Calculated properties

rhombohedral ordered Mg0.5Zn0.5O [R-3m], (11-20) slab, 7.5 Å film
functional: GGA-PBE
ionization potential: 4.72 eV